Computed values

HSE06-D3(BJ)//r²SCAN+rVV10 gives a neutral Pb atom on Si's site in Si(001)-(2×1)-Br surface (2.36 nm² cell) (remark: r2SCAN+rVV10 missed its lab check) a segregation energy from the ninth atomic layer to the sixth atomic layer (negative if favourable) of -0.01 eV.